Computed values

α-cristobalite SiO2(101) at a hydroxyl coverage of 4.9 nm⁻² (one OH per silanol Si), reaction O-SiHCl(OH)* + H2O → O-SiH(OH)2* + HCl (co-reactant's ligand exchange; following O-H* + SiHCl3 → O-SiHCl2* + HCl and then O-SiHCl2* + H2O → O-SiHCl(OH)* + HCl; the grafted Si is bonded to one O of the surface), calculated in a cell of 1.63 square nanometers; transition-state theory on rev-vdW-DF2//r2SCAN+rVV10 (remark: r2SCAN+rVV10 missed its lab check on barriers; a higher saddle may lie on the way); log10 of the first-order rate constant in s⁻¹ for barrier crossing from the adsorbed state at 300 °C 2.6; log10 of the first-order rate constant in s⁻¹ for barrier crossing from the adsorbed state at 400 °C 3.9